Calculated properties

Task: estimate the DFT (r2SCAN) result for Ag5Zr3 (#123).
Answer: formation energy -0.03 eV/atom

Task: estimate the PET-OMat-S (machine-learned potential) result for a substitutional P impurity at the N site (PN) in LaN2Zr (#166) (substitution level 1/14).
Answer: substitution energy 1.91 eV

Q: What does revTPSS give for the (010) surface of HgSbTeI (Cm) (6.4 Å film) (remark: doubtful: it includes the strain energy of another functional's geometry)?
A: The surface energy is 0.32 J/m2.

Q: What does vdW-DF3-opt2 give for a neutral Ga-on-Rh antisite (GaRh) in Ga3PdRh2Sc3 (#157) (27-atom cell, μ_i = μ_i(pure element)) (remark: doubtful: it includes the strain energy of another functional's geometry)?
A: The formation energy is 0.60 eV.

Task: estimate the DFT-PBEsol result for MnNi3Se2Te2 (#35).
Answer: density 6.713 g/cm³, mean distance to the nearest neighbour 2.320 Å, lattice constant a 7.637 Å, lattice constant b 7.698 Å, lattice constant c 5.421 Å and mean distance from Se to its 4 nearest neighbours 2.281 Å

Q: What does hybrid DFT (HSE06) give for a (110) film of PbSbO2I (about 11 Å thick (on the ordered crystal's own axes))?
A: The calculated smallest direct gap is 3.295 eV.

Task: estimate the DFT-PBEsol result for O6PdPt2Sr (#65).
Answer: density of states within about 0.4 eV of the Fermi level 0.198 states/eV per atom

Q: What does r²SCAN+rVV10 give for a neutral Mn vacancy in MnCoP6 (C2/m) (32-atom cell)?
A: The density of states within about 0.4 eV of the Fermi level is 0.312 states/eV per atom, the spin polarisation near the Fermi level is -36.05 %, the net spin moment of the cell is 7.25 μB and the largest spin moment on one atom is 2.759 μB.

Task: estimate the DFT (r2SCAN) result for a substitutional Mn impurity at the Ti site (MnTi) (site 1 of 4) in Mo3Ti5 (#25) (substitution level 1/20).
Answer: density of states within about 0.4 eV of the Fermi level 1.290 states/eV per atom

Task: estimate the PET-OMAD-S (machine-learned potential) result for KRhTe2 (#164).
Answer: shear modulus (Hill average) 22.61 GPa, Young's modulus (Hill average) 58.10 GPa, elastic constant C11 89.12 GPa, elastic constant C12 36.77 GPa, elastic constant C13 27.86 GPa and elastic constant C33 55.77 GPa

Task: estimate the HISS+SOC result for a neutral Se vacancy (VSe) (site 3 of 3) in a sheet of Ga2In2Se3Te (simulation box of 32 atoms).
Answer: calculated widest gap near the Fermi level 1.725 eV and calculated gap between filled and empty levels 1.725 eV

Task: estimate the vdW-DF result for the (110) CaGa2Ni surface (#63) (3.7 Å thick).
Answer: work function 2.91 eV